Computed values

## orthorhombic Ir₃Si₄ (110) (Pnma, No. 62)
DFT (r2SCAN) results
work function: 4.89 eV